Simulation summary

Within r2SCAN, Pt4Au (R-3m) is found to have an imaginary part of the interband dielectric function at 0.5 eV of 137, an imaginary part of the interband dielectric function at 0.75 eV of 72, an imaginary part of the interband dielectric function at 1 eV of 43, an imaginary part of the interband dielectric function at 1.25 eV of 36, an imaginary part of the interband dielectric function at 1.5 eV of 29 and an imaginary part of the interband dielectric function at 2 eV of 20.
Within r2SCAN, In₂Rh₃O₈ (C2/m) is found to have a stiffness matrix element C46 of -3.2 GPa.
Within r2SCAN+rVV10, C₁₃H₈Cl₂O (C2/c) is found to have an electron effective mass mn* (density of states) of 4.5 m₀, an effective DOS Nc (T = 300 K) of 2.4e+20 cm⁻³, an energy of the next conduction band above the lowest one of 0.35 eV, a mh of 14 m₀, a mh* (DOS) of 9.4 m₀ and a 300 K effective density of valence-band states NV of 7.2e+20 cm⁻³.
Within r2SCAN, Hf₃Ti₄As₄ (Immm) is found to have an absorption cross section per particle volume (C_abs/V) for a small sphere immersed in water, 400 to 700 nm of 15 μm²/μm³ and an absorption cross section per particle volume (C_abs/V) for a small sphere immersed in water, 700 to 1350 nm of 4.7 μm²/μm³.
Within r2SCAN, CuNiAsS₂ (Cmc2₁) is found to have an unscreened Drude ħω_p of 1.93 eV, a lowest of the three principal unscreened plasma energies of 1.59 eV, a lowest plasmon frequency of 21.44 eV, a solar-weighted absorptance of an optically thick sample of 51 %, a visible transmittance T_vis at a film thickness of 10 nm of 31 % and a hyperbolic bandwidth of 0.00 eV.
Within r2SCAN, Ti₄FeSi (P4/mcc) is found to have an E_form of -0.34 eV per atom.
Within r2SCAN, Y₃Co₂Sn₇ (Cmmm) is found to have an absorption cross section per particle volume (C_abs/V) for a small sphere immersed in water, 400 to 700 nm of 13 μm²/μm³ and an absorption cross section per particle volume (C_abs/V) for a small sphere immersed in water, 700 to 1350 nm of 4.9 μm²/μm³.
Ca₃Au₈In (R3m) was studied in r2SCAN, where its color coordinate L* equals 80, its a* (CIELAB colour) equals 6, its CIELAB b* equals 3 and its CIELAB chroma equals 6.
Within r2SCAN, Mg₂Ir₅PtB₂ (P4/mbm) is found to have a reflectivity (450 nm) of 52 %, a reflectivity (550 nm) of 58 %, a reflectivity (633 nm) of 59 % and a reflectivity (650 nm) of 59 %.
Within r2SCAN, CaGa₂Si₂ (P3̄m1) is found to have a Ca 3d projected DOS at the Fermi level (states/eV per Ca atom) of 0.11, a Ga 4s projected DOS at the Fermi level (states/eV per Ga atom) of 0.072, a Ga 4p projected DOS at the Fermi level (states/eV per Ga atom) of 0.061 and a Si 3p projected DOS at the Fermi level (states/eV per Si atom) of 0.14.
Within r2SCAN, Sr4InAl (P-1) is found to have an electron occupation of the 5s subshell per indium atom of 1.7, a centre of gravity of the occupied In 5s states with respect to the Fermi energy of -5.02 eV, an electron occupation of the 5p subshell per indium atom of 3.6, a centre of gravity of the occupied In 5p states with respect to the Fermi energy of -0.79 eV, an electron occupation of the 3p subshell per aluminum atom of 3.2 and a centre of gravity of the occupied Al 3p states with respect to the Fermi energy of -1.12 eV.
Within r2SCAN, NiRh₃B₂ (Ibam) is found to have an electron occupation of the 3d subshell per nickel atom of 8.8, a centre of gravity of the occupied Ni 3d states with respect to the Fermi energy of -1.76 eV, an electron occupation of the 4d subshell per rhodium atom of 8.2, a centre of gravity of the occupied Rh 4d states with respect to the Fermi energy of -3.20 eV, an electron occupation of the 2p subshell per boron atom of 2.4 and a centre of gravity of the occupied B 2p states with respect to the Fermi energy of -4.61 eV.